[r2SCAN with HSE06 band edges] TiSiO4 in F-43m, interstitial O: zero phonon line (hole capture at charge -1) = 3.36 eV, relaxation energy (hole capture at charge -1) = 2.56 eV
[r2SCAN with HSE06 band edges] beta-SrCN2 in R-3m, vacant Sr site (Va(Sr)) (remark: further charges may be stable): zero phonon line (electron capture at charge -1) = 2.55 eV, relaxation energy (electron capture at charge -1) = 0.83 eV, mean phonon energy (electron capture at charge -1) = 50 meV, lower bound on the Huang Rhys factor (electron capture at charge -1) = 16.5, classical barrier to nonradiative capture (electron capture at charge -1) = 0.90 eV, emission peak if radiative (electron capture at charge -1) = 1.72 eV
[r2SCAN with HSE06 band edges] CuPt-ordered GaAs0.5P0.5, O substitutional on P (O(P)) (remark: further charges may be stable): zero phonon line (hole capture at charge 0) = 0.97 eV, relaxation energy (hole capture at charge 0) = 0.44 eV, mean phonon energy (hole capture at charge 0) = 25 meV, lower bound on the Huang Rhys factor (hole capture at charge 0) = 17.6, classical barrier to nonradiative capture (hole capture at charge 0) = 0.16 eV, emission peak if radiative (hole capture at charge 0) = 0.53 eV
[r2SCAN with HSE06 band edges] TbSF in P4/nmm, Mg on Tb's site (remark: further charges may be stable): zero phonon line (electron capture at charge 0) = 1.73 eV, relaxation energy (electron capture at charge 0) = 0.78 eV, mean phonon energy (electron capture at charge 0) = 25 meV, lower bound on the Huang Rhys factor (electron capture at charge 0) = 31.5, classical barrier to nonradiative capture (electron capture at charge 0) = 0.29 eV, emission peak if radiative (electron capture at charge 0) = 0.95 eV
[HSE06 hybrid DFT] alpha-AlF3 in R-3c, vacant Al site (Va(Al)) (remark: further charges may be stable): zero phonon line (electron capture at charge -2) = 5.80 eV, relaxation energy (electron capture at charge -2) = 2.57 eV, mean phonon energy (electron capture at charge -2) = 71 meV, lower bound on the Huang Rhys factor (electron capture at charge -2) = 36.2, classical barrier to nonradiative capture (electron capture at charge -2) = 1.02 eV, emission peak if radiative (electron capture at charge -2) = 3.23 eV
[r2SCAN+rVV10 with HSE06 band edges] ordered Sr0.25Ca0.75Te in Cmmm, Te self-interstitial (Te(i)): zero phonon line (electron capture at charge +1) = 2.08 eV, relaxation energy (electron capture at charge +1) = 0.31 eV, mean phonon energy (electron capture at charge +1) = 18 meV, classical barrier to nonradiative capture (electron capture at charge +1) = 2.56 eV, emission peak if radiative (electron capture at charge +1) = 1.78 eV, emission width at 300 K (electron capture at charge +1) = 0.30 eV
[r2SCAN+rVV10 with HSE06 band edges] SiSe2 in I-42d, Si self-interstitial (Si(i)): zero phonon line (electron capture at charge +2) = 1.72 eV, relaxation energy (electron capture at charge +2) = 0.87 eV, emission peak if radiative (electron capture at charge +2) = 0.85 eV, emission width at 300 K (electron capture at charge +2) = 0.50 eV
[r2SCAN with HSE06 band edges] GaAlO3 in R32, Pm substitutional on Ga (Pm(Ga)) (remark: further charges may be stable): zero phonon line (electron capture at charge +1) = 4.93 eV, relaxation energy (electron capture at charge +1) = 1.41 eV, mean phonon energy (electron capture at charge +1) = 80 meV, lower bound on the Huang Rhys factor (electron capture at charge +1) = 17.5, classical barrier to nonradiative capture (electron capture at charge +1) = 2.21 eV, emission peak if radiative (electron capture at charge +1) = 3.53 eV
[r2SCAN+rVV10 with HSE06 band edges] Ag2CdSnSe3S in Cm, V on Sn's site: zero phonon line (electron capture at charge +1) = 0.55 eV, relaxation energy (electron capture at charge +1) = 0.19 eV, mean phonon energy (electron capture at charge +1) = 29 meV, lower bound on the Huang Rhys factor (electron capture at charge +1) = 6.6, classical barrier to nonradiative capture (electron capture at charge +1) = 0.17 eV, emission peak if radiative (electron capture at charge +1) = 0.36 eV
[r2SCAN with HSE06 band edges] Ba3Sc4O9 in R-3m, Sc self-interstitial (Sc(i)) (remark: further charges may be stable): zero phonon line (hole capture at charge +2) = 3.91 eV, relaxation energy (hole capture at charge +2) = 0.76 eV, mean phonon energy (hole capture at charge +2) = 64 meV, lower bound on the Huang Rhys factor (hole capture at charge +2) = 11.9, classical barrier to nonradiative capture (hole capture at charge +2) = 3.24 eV, emission peak if radiative (hole capture at charge +2) = 3.15 eV
[r2SCAN with HSE06 band edges] Cu2Al2TeSe3 in C2, Si substitutional on Al (Si(Al)): zero phonon line (hole capture at charge 0) = 1.57 eV, relaxation energy (hole capture at charge 0) = 0.43 eV, mean phonon energy (hole capture at charge 0) = 21 meV, lower bound on the Huang Rhys factor (hole capture at charge 0) = 21.0, classical barrier to nonradiative capture (hole capture at charge 0) = 0.75 eV, emission peak if radiative (hole capture at charge 0) = 1.14 eV
[r2SCAN with HSE06 band edges] columbite MgNb2O6, vacant Mg site (Va(Mg)) (remark: further charges may be stable): zero phonon line (electron capture at charge +1) = 3.77 eV, relaxation energy (electron capture at charge +1) = 1.36 eV, mean phonon energy (electron capture at charge +1) = 75 meV, lower bound on the Huang Rhys factor (electron capture at charge +1) = 18.0, classical barrier to nonradiative capture (electron capture at charge +1) = 1.07 eV, emission peak if radiative (electron capture at charge +1) = 2.41 eV
[r2SCAN with HSE06 band edges] SrSeO3 in P21/m, N on O's site, site 2e at 0.83 0.25 0.89: zero phonon line (electron capture at charge 0) = 3.10 eV, relaxation energy (electron capture at charge 0) = 0.92 eV, mean phonon energy (electron capture at charge 0) = 52 meV, lower bound on the Huang Rhys factor (electron capture at charge 0) = 17.8, classical barrier to nonradiative capture (electron capture at charge 0) = 1.30 eV, emission peak if radiative (electron capture at charge 0) = 2.18 eV
[r2SCAN with HSE06 band edges] α-PbO2-type GeO2, Al substitutional on Ge (Al(Ge)) (remark: further charges may be stable): zero phonon line (electron capture at charge 0) = 2.73 eV, relaxation energy (electron capture at charge 0) = 1.19 eV, mean phonon energy (electron capture at charge 0) = 67 meV, lower bound on the Huang Rhys factor (electron capture at charge 0) = 17.8, classical barrier to nonradiative capture (electron capture at charge 0) = 0.49 eV, emission peak if radiative (electron capture at charge 0) = 1.54 eV
[r2SCAN with HSE06 band edges] SrCa(CO3)2 in Pmc2_1, N substitutional on O (N(O)), direct coordinates 0.21 0.49 0.04, Wyckoff symbol 4c (remark: further charges may be stable): zero phonon line (electron capture at charge 0) = 3.90 eV, relaxation energy (electron capture at charge 0) = 1.32 eV, mean phonon energy (electron capture at charge 0) = 92 meV, lower bound on the Huang Rhys factor (electron capture at charge 0) = 14.4, classical barrier to nonradiative capture (electron capture at charge 0) = 1.26 eV, emission peak if radiative (electron capture at charge 0) = 2.58 eV
[r2SCAN+rVV10 with HSE06 band edges] Cd2ZnSe2S in Cmc21, Fe on Zn's site: zero phonon line (electron capture at charge +1) = 1.09 eV, relaxation energy (electron capture at charge +1) = 0.22 eV, mean phonon energy (electron capture at charge +1) = 28 meV, lower bound on the Huang Rhys factor (electron capture at charge +1) = 7.9, classical barrier to nonradiative capture (electron capture at charge +1) = 0.86 eV, emission peak if radiative (electron capture at charge +1) = 0.87 eV